DFT results

r²SCAN gives K2CrTe3O12 [C2/m] a max. atomic-sphere spin moment ms of 1.63 μB.
r2SCAN+U gives Mo2CaO4 [Pmmn] a max. atomic-sphere spin moment ms of 1.67 μB, a mean spin splitting ⟨ΔEs⟩ of the filled bands (topmost 1 eV) of 0.006 eV, an average spin splitting in the lowest 1 eV of unoccupied states of 0.009 eV and an energy by which the best altermagnetic configuration is favored over the best non-altermagnetic one of 0.5 meV per magnetic atom.